Simulation summary

Formula, Space group, Method, Result
KLi2ReBr8, P-1, r2SCAN+rVV10, magnetic moment per atom 0.0 μB per atom
Sc4Ni2CuZn, R-3m, r²SCAN, average Bader volume of Sc 11.3 Å^3; average Bader volume of Ni 22.4 Å^3; average Bader volume of Cu 21.1 Å^3; average Bader volume of Zn 21.3 Å^3